Q: What does HSE06+D3(BJ) give for Te4O4SeS3 (Cm) (remark: doubtful)?
A: The electron effective mass m* is 0.26 mₑ.

Q: What does DFT (r2SCAN) give for Ga4SnSb2Se (I-42m) (remark: doubtful: the gap is so narrow that the bands may be inverted)?
A: The electron effective mass m* is 0.02 mₑ.

Task: estimate the DFT-PBEsol result for SnPbSi2O8 (Cmm2).
Answer: electron effective mass m* 0.22 mₑ

Task: estimate the optB88-vdW result for LuSbI6 (C2).
Answer: electron effective mass m* 1.03 mₑ

Task: estimate the HISS result for Sr2Bi2O2Te3 (C2/m) (remark: doubtful).
Answer: electron effective mass m* 0.31 mₑ

Q: What does DFT-PBEsol give for KBaSb (P4/nmm)?
A: The electron effective mass m* is 0.26 mₑ.

Task: estimate the hybrid DFT (HSE06) result for HgTa2O6 (Imm2).
Answer: electron effective mass m* 0.58 mₑ

Task: estimate the DFT (r2SCAN) result for Ga3AlSb2As2 (Pm).
Answer: electron effective mass m* 0.07 mₑ

Task: estimate the DFT-PBEsol result for ZnGa2STeSe2 (P1).
Answer: electron effective mass m* 0.14 mₑ

Q: What does hybrid DFT (HSE06) give for SnZnS2 (R3m)?
A: The electron effective mass m* is 0.49 mₑ.

Task: estimate the DFT-PBEsol result for Al7P2As3Sb2 (R3m).
Answer: electron effective mass m* 0.34 mₑ

Q: What does mTASK give for ZnHgSi2O6 (R3)?
A: The electron effective mass m* is 0.36 mₑ.